At the DD-PBE0 level, triclinic ordered ScAl0.75In0.25O3 [P-1, No. 2] shows a calculated bandgap of 7.04 eV.